| Crystal | Space group | System | Theory | Remark | Result | experiment |
|---|---|---|---|---|---|---|
| LaCu2Ga | R-3m, rhombohedral | - | r2SCAN-L | - | average volume per atom 19.5 Å³ per atom | - |
| RuCuAl | P4/nmm, tetragonal | - | vdW-DF-cx | doubtful: it includes the strain energy of another functional's geometry | heat of formation -0.26 eV per atom | - |
| K2NiF4-type barium orthostannate | - | under uniaxial strain of +1% in the [110] direction | r2SCAN | - | lowest zone-centre optic mode frequency (negative when imaginary) 86.92 cm⁻¹; ε_∞ (isotropic average) 3.992; static refractive index n(0) averaged over directions 1.998 | - |
| HgCd3S4 | P-4m2, tetragonal | - | PBEsol | without LO-TO splitting | highest optical phonon frequency at Γ 286 cm⁻¹ | - |
| CoPt | P4/nmm, tetragonal | - | PBEsol | without LO-TO splitting | highest optical phonon frequency at Γ 269 cm⁻¹ | - |
| KAuC2 | P4/mmm | - | r2SCAN | - | ε_∞ (isotropic average) 3.953; static refractive index n(0) averaged over directions 1.988; birefringence (n_e − n_o) 0.858 | - |
| Ca2PtInN | P4/mmm | - | mBEEF | - | average volume per atom 20.9 Å³ per atom | - |
| orthorhombic nickel germanide | - | under uniaxial strain of +1.5% in the [010] direction | PBEsol | - | intrinsic resistivity at 300 K 10.2 uOhm cm | NiGe (Pnma): resistivity 16 μΩ cm (film, germanide formed on Ge at 300-500 C) |